Simulation summary

Sc5Ag4Zn [P4/mmm] was studied in GGA-PBEsol, where its bulk modulus B_0 equals 90 GPa.